r²SCAN predicts that the (1 0 0) Tl₂ZnSiTe₄ surface in I-42m, #121 (4.2 Å film) has a surface energy of 0.2 J/m2.
r²SCAN gives the (1 0 0) LaCuO₃ surface in P2₁/c, #14 (12.8 Å film) a surface energy of 0.7 J/m2.
GGA-PBEsol gives the (001) surface of orthorhombic LaYO3 in Pnma (5.8 Å film) a surface energy of 1.2 J/m2.
GGA-PBEsol gives the (110) surface of TaCoNiAl in F-43m (8.3 Å film) a surface energy of 2.2 J/m2.
LDA gives the (1 0 1) NaAlH₄ surface in I4₁/a, #88 (13.5 Å film) (remark: doubtful: it includes the strain energy of another functional's geometry) a surface energy of 0.3 J/m2.
r2SCAN+SOC gives the (1 0 0) BaPdP surface in I4₁md, #109 (6.6 Å film) a surface energy of 0.9 J/m2.
GGA-PBEsol predicts that the (100) surface of SrMg2O3 in Immm (5.0 Å film) has a surface energy of 1.6 J/m2.
HSE03 predicts that the (1 0 0) WMo₂O₆ surface in P4₂/mnm, #136 (9.8 Å film) (remark: doubtful: it includes the strain energy of another functional's geometry) has a surface energy of 1.3 J/m2.
GGA-PBEsol predicts that the (0 1 0) Cd₂ZnSe₃ surface in Imm2, #44 (18.9 Å film) has a surface energy of 0.4 J/m2.
r2SCAN+D3(BJ) gives the (11-20) Nb₄AlC₂As surface in P-6m2, #187 (8.0 Å film) a surface energy of 2.9 J/m2.
LDA predicts that the (1 0 1) MgMn₂Rh₃ surface in P4/mmm, #123 (11.4 Å film) (remark: doubtful: it includes the strain energy of another functional's geometry) has a surface energy of 2.5 J/m2.
PBEsol+U gives the (11-20) surface of Li3CuCl4 in R3m (3.8 Å film) (remark: doubtful: it includes the strain energy of another functional's geometry) a surface energy of 0.2 J/m2.
r²SCAN gives the (100) surface of YAu3Ga2 in C2/m (15.2 Å film) a surface energy of 1.1 J/m2.
HSE06 gives the (0 1 0) Sc₆PtSe₅ surface in C2/m, #12 (11.5 Å film) (remark: doubtful: it includes the strain energy of another functional's geometry) a surface energy of 0.8 J/m2.
LDA gives the (100) surface of TaMnPt2 in I4/mmm (5.8 Å film) (remark: doubtful: it includes the strain energy of another functional's geometry) a surface energy of 2.9 J/m2.
WC predicts that the (1 0 0) BaMg₂AuSi surface in I4mm, #107 (9.1 Å film) (remark: doubtful: it includes the strain energy of another functional's geometry) has a surface energy of 0.9 J/m2.
r²SCAN gives the (10-10) FeB₂ surface in P6₃/mmc, #194 (4.8 Å film) a surface energy of 2.3 J/m2.
HISS gives the (0 1 0) HfCo₆Ga₅ surface in Cmmm, #65 (12.2 Å film) (remark: doubtful: it includes the strain energy of another functional's geometry) a surface energy of 0.5 J/m2.
MACE-MPA-0 (machine-learned potential) predicts that the (0 1 0) Ca₃Ga₂Ge₂ surface in Immm, #71 (11.1 Å film) has a surface energy of 0.8 J/m2.
HSE06 predicts that the (100) surface of Nb2WMo6 in C2/m (6.1 Å film) (remark: doubtful: it includes the strain energy of another functional's geometry) has a surface energy of 3.5 J/m2.
HSE06 gives the (1 0 0) Au₄Ag₃Sn₂ surface in C2/m, #12 (17.5 Å film) (remark: doubtful: it includes the strain energy of another functional's geometry) a surface energy of 0.7 J/m2.
r²SCAN predicts that the (0 1 0) Ag₂TlAsS₄ surface in I222, #23 (13.6 Å film) has a surface energy of 0.2 J/m2.
HISS predicts that the (0 1 0) Ga₂AlBAs₄ surface in Cm, #8 (7.7 Å film) (remark: doubtful: it includes the strain energy of another functional's geometry) has a surface energy of 0.7 J/m2.
r²SCAN gives the (0001) Mg₃YZn₃ surface in P6₃/m, #176 (6.8 Å film) a surface energy of 1.0 J/m2.
CHGNet 0.3.0 (machine-learned potential) gives the (11-20) AgRu surface in R-3m, #166 (6.8 Å film) a surface energy of 1.1 J/m2.
HSE06 predicts that the (10-10) surface of Hf6AgSb2 in P-62m (20.0 Å film) (remark: doubtful: it includes the strain energy of another functional's geometry) has a surface energy of 1.8 J/m2.
MACE-MPA-0 (machine-learned potential) gives the (0 1 0) AgInTe₂ surface in Pna2₁, #33 (4.5 Å film) a surface energy of 0.2 J/m2.
r²SCAN gives the (1 0 0) Ti₅In₂Sn surface in I4/mmm, #139 (6.2 Å film) a surface energy of 1.6 J/m2.
r2SCAN+rVV10 predicts that the (1 1 0) Ti₅Ni₃ surface in P4/mmm, #123 (6.3 Å film) has a surface energy of 2.2 J/m2.
GGA-PBEsol gives the (1 0 0) ZrTa₂N surface in P4/nmm, #129 (9.9 Å film) a surface energy of 2.7 J/m2.
PET-OMat-S (machine-learned potential) gives the (100) surface of Nb3AsP2 in Fdd2 (3.6 Å film) a surface energy of 1.9 J/m2.
r²SCAN predicts that the (1 1 0) CoCuAl₂ surface in Fm-3m, #225 (8.2 Å film) has a surface energy of 1.6 J/m2.